Computed values

The band of the Hf-Cl stretch of Cl bonded to Hf (mixed with the torsion of OH bonded to Si; one mode per cell) at the reacting site before the step O-H* + O-HfCl3* → (O)2HfCl2* + HCl (earlier: HfCl4 binds at O-H and loses Cl as HCl) on amorphous SiO2 with 4.1 OH per nm² (1.5 nm² cell) was studied in r²SCAN+rVV10 (remark: one small patch, and a learned potential made the glass; less sure, as it couples to atoms that were held), where its weight of the assigned motion in the band equals 56 %.